1. alpha-Al₂O₃, substitutional Au on the Al site, charge 0, spin 1, about C3 symmetry, nucleus: Al with 6 O at 1.86 to 2.00 Å, 2.74 Å from the atom with the most spin: HSE (remark: the isotropic part lacks core polarization) ²⁷Al Fermi contact coupling A_iso -4.37 MHz, ²⁷Al dipolar hyperfine coupling b (A∥ = a_iso + 2b) 0.49 MHz
2. wurtzite AlN, complex of substitutional Y on the Al site and substitutional B on the Al site, charge +1, spin 1/2, about Cs symmetry, nucleus: Al with 4 N at 1.87 to 1.89 Å, 4.61 Å from the atom with the most spin, mean of 2 alike: PBEsol on HSE06 geometries (remark: the isotropic part lacks core polarization) ²⁷Al Fermi contact coupling A_iso 3.23 MHz, ²⁷Al dipolar hyperfine coupling b (A∥ = a_iso + 2b) 1.45 MHz